DFT results

Crystal; Symmetry; Case; Method; Remark; Result
amorphous InGaZnO4; -; "O atom (neighbours Ga at 1.81 Å (which has 4 O), Zn at 1.96 Å (4 O), Zn at 1.96 Å (4 O); 2.81 Å from the defect) at an O vacancy (charge 0; the missing O was bonded to 1 In, 1 Ga and 2 Zn; nearest metals In at 1.7 Å, Ga at 1.7 Å, Zn at 2.4 Å, Zn at 2.8 Å and In at 3.6 Å)"; LAK with a full core hole on r2SCAN geometries; "such values missed their lab check; a learned potential made the glass"; "chemical shift of the O K absorption edge onset vs. the same atom with the defect absent -0.48 eV; O K-edge XANES centroid shift (same atom, with defect minus without) 0.43 eV"
2H-MoTe2; P63/mmc; Hf on Mo's site, in the growth that favours it most, with chemical potentials relative to the elements of -2.87 eV for Hf and -0.85 eV for Mo; r2SCAN+rVV10 with HSE06 band edges; "the defect may not keep this charge in a larger cell; not checked against measurements"; defect formation energy of the +1 charge state for EF at the valence band edge 1.38 eV
isolated slab with 8 metal-atom layers built from bulk P21/c HfO2 in the (011) orientation; -; with 1 × (O replaced by NH) on each face per 37 Å² cell; HSE06 on r2SCAN+rVV10 geometries; "not checked against measurements; sensitive to the arrangement of H; the k-mesh can miss a band edge"; "ionisation energy (mean of both faces) 6.79 eV; electron affinity averaged over both surfaces 1.50 eV; computed bandgap (counting any surface states) 5.29 eV"
hcp Ru(11-20) with one adsorbed S atom per cell; -; 80 Å² surface cell; PBEsol + Boltzmann transport; the same calculation in r2SCAN missed its lab check; "surface diffuseness 1 − p (0 = fully specular) 0.727; resistivity increase due to surface scattering times film thickness, per surface, for thick films, averaged over the direction of current flow 5.62 μΩ cm nm; dρ/d(1/t) per surface in the thick-film limit, J ∥ [0001] 2.94 μΩ cm nm; dρ/d(1/t) per surface in the thick-film limit, J ∥ [1-100] 8.31 μΩ cm nm; σd (diffuse scattering, per defect) 8.8 Å²; increase in ρt over the clean surface, normalized to 1 defect per nm² 0.68 μΩ cm nm"
fluorine–rubidium neutral-atom pair in isolation; -; lowest electronic state found; scalar-relativistic r2SCAN; -; "gap from the lowest to the next electron configuration found with the atoms 0.3 Å apart 0.90 eV; gap from the lowest to the next electron configuration found with the atoms 0.35 Å apart 0.05 eV; gap from the lowest to the next electron configuration found with the atoms 0.4 Å apart 0.83 eV"
CuAu-ordered Ga0.5Al0.5As; P-4m2; Mo-on-Al substitution (MoAl), an ordered alloy; r2SCAN with HSE06 band edges; -; "zero-phonon line energy E_ZPL for capture of a hole by the defect with charge 0 1.03 eV; Franck–Condon shift for hole capture at charge 0 0.07 eV; emission FWHM at 300 K for hole capture in charge state 0 0.14 eV"
diamond cubic Si; Fd-3m; N on Si's site, net spin 1 μB at charge 0 and 0 μB at charge -1; HISS + one-dimensional multiphonon theory with HSE06 coupling; "from an extrapolated curve; other routes probably dominate; such values missed their lab check badly, and real capture can be far faster"; σp(T = 300 K) for direct multiphonon capture of a hole at a defect of charge -1 1.8e-21 cm²
the gas-phase reaction PH2(NEtMe) → PH2 + NEtMe; -; -; a collision-limit estimate on r2SCAN-D4//PBE0-D3(BJ); not checked against measurements; "log10 of an upper bound on the high-pressure rate constant in s⁻¹ at 200 °C -7.8; log10 of an upper bound on the high-pressure rate constant in s⁻¹ at 300 °C -3.1; log10 of an upper bound on the high-pressure rate constant in s⁻¹ at 400 °C 0.1"
reaction Ti(C2H4)CpCl2* → TiCpCl2* + C2H4* on Al-terminated Al3Ti(110); -; -; r2SCAN+rVV10//rev-vdW-DF2; "this method puts whole depositions too far uphill; may include the slab's own magnetism"; energy of reaction with all species adsorbed separately -0.76 eV
the reaction Ti(NH2)Br3* + H* → Ti(NH2)Br2* + HBr* on N/Ti-terminated TiN(100); -; -; r2SCAN+rVV10//rev-vdW-DF2; "the same calculation in rev-vdW-DF2 missed its lab check; freeing the products takes more than this barrier; only an estimate, as no saddle converged; a reactant or product has no intact minimum"; energy barrier measured from the isolated adsorbed reactants 2.40 eV
Pt(111) with a terrace F density of 3.7 per nm²; -; etch step *PtF + *F → PtF2(g) (the Pt is an adatom, and takes F from the terrace), 1.07 nm² cell; RPBE//r2SCAN+rVV10; "not checked against measurements; a higher saddle may lie on the way; its electronic state is in doubt; the open-shell product is less sure"; effective barrier including desorption, defined as the largest rise from any state to a later state 1.32 eV
InP; F-43m; Sb on In's site at the antiphase boundary on (110), after sliding sideways from the ideal structure, charge 0; DFT-r2SCAN; "not checked against measurements; the reference site may not be converged"; segregation energy at the site closest to the fault plane (negative = bound) -0.496 eV
electron-impact dissociative attachment of BH3(OH2) gas forming BH2(OH2) and H⁻; -; -; CCSD(T)//ωB97X-D3(BJ); not checked against measurements; thermochemical threshold at 0 K 3.66 eV
hydrogen interstitial (H_i) in a-In-Ga-Zn-O with In:Ga:Zn = 2:2:1; -; charge +1, as a hydroxyl whose O is bonded to Ga at 1.91 Å, Zn at 2.08 Å, with the next O 2.05 Å from H; DFT-r2SCAN; "a learned potential made the glass; this method's wavenumbers just missed their lab check"; "harmonic O-H stretching frequency 3598 cm-1; O-H bond length 0.971 angstrom; Bader charge of the hydrogen atom 0.59 e"
amorphous ternary oxide containing indium and zinc in a mole ratio of 2 to 1; -; "O atom (bonded to 3 In; 2.43 Å from the defect) at an O vacancy holding two H (charge 0; as two H on metals; the missing O was bonded to 2 In and 2 Zn; nearest metals In at 2.1 Å, Zn at 2.2 Å, Zn at 2.3 Å, In at 2.3 Å and Zn at 3.3 Å)"; HSE06 on r2SCAN geometries; "such values missed their lab check; a learned potential made the glass"; ¹⁷O NMR quadrupolar coupling parameter C_Q 4.51 MHz
Re(0001) with a terrace Br density of 3.8 per nm²; -; etch step *ReBr + *Br → ReBr2(g) (the Re is an adatom, and takes Br from the terrace), 1.05 nm² cell; rev-vdW-DF2//r2SCAN+rVV10; "not checked against measurements; a higher saddle may lie on the way; the open-shell product is less sure"; effective barrier including desorption, defined as the largest rise from any state to a later state 6.36 eV
a-SiO2 carrying 1.4 free OH nm⁻²; -; ligand transfer O* + PCl3 → O-PCl2* + Cl*, which hands Cl to a top Si atom (originally bonded to 4 O), 1.45 nm² cell; RPBE//r2SCAN+rVV10; "not checked against measurements; one patch of a glass that a learned potential made; the site is in a strained three-membered ring; the surface is metastable, as it has a lower form"; "initial-state adsorption energy E_ads (negative values indicate binding) 0.34 eV; ΔE from the separated reactants to the product -0.30 eV; energy of reaction at the most stable site found, referenced to the separated reactants -0.39 eV"
CH3CH adsorbed on the Si-terminated CoSi2(111) surface; -; -; rev-vdW-DF2; -; "net adsorbate charge (Bader partitioning of the electron density) -0.79 e; adsorption-induced work function change at a coverage of one adsorbate per 1.12 nm² -0.29 eV; maximum harmonic vibrational wavenumber of the adsorbate 2982 cm-1"
a free-standing (001) film of 4 cation layers cut from polar orthorhombic (Pca21) Hf0.5Zr0.5O2; -; polar axis c, Hf and Zr in alternate planes, 1×2 cell, with 1 × (O²⁻ added on the positive face and O²⁻ taken off on the negative face) per 53 Å² cell; r2SCAN on r2SCAN+rVV10 geometries; "not checked against measurements; it may have no barrier to the lower form; only metastable"; "γ_surf (mean of both faces) 1.99 J/m²; excess energy over the monoclinic bulk crystal (space group P21/c) 874.7 meV per cation; E_vac(P+ face) − E_vac(P− face) 0.73 eV"
the aqueous oxidation of the Si-H bond of Si(NH2)3-H (a cluster model of hydrogen-rich nitride or polysilazane) by HO2⁻; -; 3 further explicit waters, etchant at 1 mol/L, multistep oxidation; ωB97M-V/SMD//B3LYP-D4; "this method missed its lab check; probably too high, as this functional overestimates saddles with a long O-O bond"; TS2 free energy relative to the sum of the isolated reactants (H-O forms as Si-H and O-O break with H transfer, T = 25 °C) 69.2 kJ mol⁻¹
amorphous In-Ga oxide (In:Ga = 2:1); -; O atom (bonded to 4 In at 2.13 to 2.31 Å), defect-free, quenched sample 1; r2SCAN with semicore states; "such values missed their lab check; a learned potential made the glass"; ¹⁷O NMR quadrupolar coupling parameter C_Q -2.73 MHz
pristine α-Al2O3(0001); -; ordered monolayer of the phosphonic acid C11H25O4P (R-PO(OH)2 → RPO3H* + H*, R = 11-hydroxyundecyl, H* on a surface anion), 2.56 molecules per nm², 1 per cell; rev-vdW-DF2; "protons moved, so the layer isn't quite the equation's product; includes a rearrangement of the surface"; "number of gauche dihedrals in the tail chains 0 per cell; mean number of surface anchoring bonds 3 per molecule; mean bond length between adsorbate O and surface Al 1.82 angstrom"
Cu(111) (bare) versus SiOCH, represented by methylated amorphous SiO2 with 2.8 Si–CH3 and 1.4 OH per nm²; -; "initial uptake of bis(cyclopentadienyl)ruthenium after the inhibitor pyridine (100 Pa; a full layer wherever it stays), precursor at 10 Pa"; transition-state theory on optB88-vdW//r2SCAN+rVV10 (no better than guessing on published processes); "r2SCAN+rVV10 missed its lab check on sticking probabilities; first steps on ideal surfaces, not a film's selectivity; one patch of a glass that a learned potential made; the slab may have a lower form; this approach missed its lab check on selectivity; uptake on Cu(111) is rough; uptake on SiOCH may be too low"; "log10 of the Cu(111)/SiOCH uptake rate ratio at 150 °C 11.2; log10 of the Cu(111)/SiOCH uptake rate ratio at 250 °C 8.3; log10 of the Cu(111)/SiOCH uptake rate ratio at 350 °C 6.5"
gaseous Hf(OMe)4(PH3); -; name: tetramethoxo(phosphine)hafnium; ωB97M-V//ωB97X-D3(BJ); not checked against measurements; "VIE 9.30 eV; AIE (cation rearranges) 7.64 eV"